Simulation summary

## clean Cu(111), Si atom (in C2H6ClSi; bonded to 2 C and Cl, and to 3 Cu of the surface) of reacted SiMe2Cl2 (split into C2H6ClSi (on Cu) and Cl (on Cu)), surface coverage 1.14 nm⁻²
RPBE ΔSCF on r2SCAN+rVV10 geometries results
remark: not checked against measurements; other products may be lower
core-level Si 2p3/2 binding-energy shift (relative to Si bonded to 2 C and 2 Cl in gaseous SiMe2Cl2, after adding the adsorbate-free surface's work function): -2.92 eV